First-principles data

Q: What does r²SCAN give for monoclinic Sr₃CaPd₂Ni₂As₈ (No. 8)?
A: The average distance from Sr to its 15 nearest neighbors is 3.345 angstrom and the average distance from Ca to its 15 nearest neighbors is 3.362 angstrom.